DFT results

When the (010) surface plane of W3Ag (Cmmm, #65) (slab thickness = 8.8 Å) is calculated with PET-MAD-S 1.6 (machine-learned potential), the surface energy per unit area is 2.64 J/m2. When a neutral Cu interstitial (Cu_i) in Li16Nb2N8O (R-3, #148) (27 atoms per supercell, pure elements as reference) is calculated with RPBE (remark: doubtful: it includes the strain energy of another functional's geometry), the formation energy is 4.19 eV. We ran PBE+D3(BJ) on V substituting for W (site 2 of 4) in W4S5Se3 (P3m1) (1 in 12) (remark: doubtful) and found that its net spin magnetic moment per cell is 0.161 Bohr magnetons and its maximum local spin moment is 0.053 Bohr magnetons. When the (0001) surface plane of corundum-type In2O3 (slab thickness = 4.9 Å) is calculated with PBE, the surface energy per unit area is 1.07 J/m2. We ran PBE on CoPtGeSi (P21) and found that its ΔEf is -0.29 eV per atom. We ran PBEsol on In4GaSb3As2 (Cm, #8) and found that its cell volume per atom is 30.5 Å^3/atom. When ZrPtS2Se2 (Pm, #6) is calculated with LDA (remark: doubtful), the effective mass of electrons is 0.55 m0. We ran PBEsol on the (100) surface plane of NbSiAs (P4/nmm, #129) (slab thickness = 3.5 Å) and found that its density of states within about 0.2 eV of the Fermi energy is 0.768 states/eV per atom.